Simulation summary

| Formula | Case | Method | Remark | Result |
|---|---|---|---|---|
| the reaction RuO(chd)* → Ru(chd)* + O* on Ru(0001) | chd: 1,3-cyclohexadiene | harmonic transition-state theory on rev-vdW-DF2 | this method missed its lab check on barriers; the barrier may be far too high, as the path may not begin at the reactant's lowest pose | log10 k_fwd (s⁻¹) at 200 °C 7.6; log10 k_fwd (s⁻¹) at 300 °C 8.7; log10 k_fwd (s⁻¹) at 400 °C 9.5; log10 of the reverse rate constant in s⁻¹ at 300 °C, per site at unit coverages 6.6 |
| native oxide of molybdenum, modeled as amorphous MoO3 with 4.1 OH per nm² | reaction [C4H9O3P]H* + MoO2Cl2 → [C4H9O3P]MoO2Cl* + HCl at a full inhibitor layer of butylphosphonic acid (bound by BuPO3H2 + OH* → PC4H10O3* + H2O; 3.4 per nm²), less one molecule per cell,, supercell area of 1.46 nm² | rev-vdW-DF2//r²SCAN+rVV10 | not checked against measurements; one patch of a glass that a learned potential made; the reference layer relaxed to a lower form | final-state energy with products adsorbed, relative to reactants at infinite separation -0.39 eV |
| F⁻ loss from gaseous BF3(thf) upon electron attachment to leave BF2(thf) | thf: tetrahydrofuran | PBE0-D3(BJ)//ωB97X-D3(BJ) | not checked against measurements | Eth (thermochemical, 0 K) 4.00 eV |
| CH3NH* dissociation to CH2NH* + H* over Si-terminated TiSi(210) (lattice constants b < c < a) | - | harmonic transition-state theory on optB88-vdW//rev-vdW-DF2 | the same calculation in rev-vdW-DF2 missed its lab check on barriers | log10 k_fwd (s⁻¹) at 200 °C 3.6; log10 k_fwd (s⁻¹) at 300 °C 5.2; log10 k_fwd (s⁻¹) at 400 °C 6.3; log10 of the reverse rate constant in s⁻¹ at 300 °C, per site at unit coverages 8.5 |
| clean (0001) facet of α-phase Al2O3 | ordered monolayer of the sulfonic acid C10H5F17O3S (R-SO3H → RSO3* + H*, R = 1H,1H,2H,2H-perfluorodecyl, H* on a surface anion), 2-molecule cell, 3.41 molecules/nm² | r²SCAN+rVV10 on rev-vdW-DF2 geometries | this kind of calculation missed its lab check; such changes were mostly too negative | work function shift relative to the uncoated surface, from the vacuum potential step in the absence of band bending 1.01 eV |
| otherwise H-covered Si(001)-2×1, with its top two layers of Ge | reaction Cl* + H* → HCl(g) (recombinative desorption; both atoms leave one Ge atom) with both atoms from the first of two neighbouring top atoms that aren't dimerised (GeH-Cl and GeH-H), surface supercell of 2.36 nm² | r²SCAN+rVV10 | - | zero-point vibrational energy correction to the barrier height -0.10 eV; ΔZPE of reaction (to separated products) -0.06 eV |
| an isolated pair of neutral Ge and Tl atoms | lowest electronic state found, classical scattering by the repulsive part of the potential, by centre-of-mass energy | scalar-relativistic LDA | not checked against measurements | transport cross-section σtr at E = 100 eV 4.82 Å²; transport cross-section σtr at E = 300 eV 3.17 Å²; transport cross-section σtr at E = 1000 eV 1.81 Å²; transport cross-section σtr at E = 3000 eV 0.996 Å² |
| CoSi2(111) without adsorbates, its outer trilayer consisting of one Co plane between two Si planes | C atom (bonded to 2 H, N and C; one of 4 alike) of intact adsorbed SiH2(NEt2)2, adsorption density 0.91 nm⁻² | PBEsol ΔSCF on r²SCAN+rVV10 geometries | its lab check passed, but had no case like this; partly dissociated, with a bond stretched by over 18%; at best metastable, as a reacted form is lower | BE(C 1s) relative to the Fermi edge with single-line experimental calibration 285.39 eV |
| gas-phase reaction AlMe2(OMe) → AlHMe2 + HCHO | - | r²SCAN-D4//PBE0-D3(BJ) | not checked against measurements; the saddle lies below the separated products | single-step enthalpy barrier at 298 K 183.3 kJ mol⁻¹ |
| the reaction cyclo[C(CHC)CHCHCHCH]* + O* → cyclo[C(CC)CHCHCHCH]* + OH* on Mo(110) | - | harmonic transition-state theory on r²SCAN+rVV10//rev-vdW-DF2 | the same calculation in rev-vdW-DF2 missed its lab check on barriers | log₁₀(k1/s⁻¹), forward step, per site with θ = 1 for each adsorbed reactant, T = 200 °C -6.3; log₁₀(k1/s⁻¹), forward step, per site with θ = 1 for each adsorbed reactant, T = 300 °C -2.8; log₁₀(k1/s⁻¹), forward step, per site with θ = 1 for each adsorbed reactant, T = 400 °C -0.3; log10 of the reverse rate constant in s⁻¹ at 300 °C, per site at unit coverages 4.8 |
| rock salt GaN with Lu on 16.7% of the cation sites | stress-free, one quasi-random Ga40Lu8N48 cell | r²SCAN+rVV10 | - | average volume per cation 20.14 Å^3 |
| SiH3I* → SiH2I* + H* on Si/Ti-terminated Ti5Si3(0001) | - | r²SCAN+rVV10//rev-vdW-DF2 | the same calculation in rev-vdW-DF2 missed its lab check; run without spin, with rev-vdW-DF2's change with spin added; the program warned about an electronic state; the barrier may be too low, as DFT didn't follow the whole path; it probably has a faster way to split | ETS relative to the gas-phase reactant -2.60 eV |
| an O vacancy holding one H in amorphous In-Ga-Zn oxide (In:Ga:Zn = 1:1:4) | mean over sites | DFT (r2SCAN) | a learned potential made the glass; not checked against measurements; in r2SCAN it would probably ionise first at some sites | smallest single-jump barrier for metal-bonded H to form a hydroxyl group, charge state +1 1.28 eV; lowest saddle-point energy relative to the initial site for one H hop between metals, q = +1 1.78 eV |
| cyclo[CCCH2CH2CH(O)CH](ads) → CCH2CH2CH(O)CHC(ads) on W(110) | - | r²SCAN+rVV10//rev-vdW-DF2 | not checked against measurements | reaction energy E_rxn, non-interacting separate adsorbates -0.47 eV |
| an isolated pair of neutral Al and Bi atoms | lowest electronic state found, classical scattering by the repulsive part of the potential, by centre-of-mass energy | scalar-relativistic r²SCAN | not checked against measurements | transport cross-section σtr at E = 100 eV 4.23 Å²; transport cross-section σtr at E = 300 eV 2.59 Å²; transport cross-section σtr at E = 1000 eV 1.36 Å²; transport cross-section σtr at E = 3000 eV 0.677 Å² |
| gaseous InMe2I | name: iododimethylindium | CCSD(T)//ωB97X-D3(BJ) | not checked against measurements; probably a little low, as the bonds to iodine come out too short | vertical electron detachment energy of the anion 1.81 eV |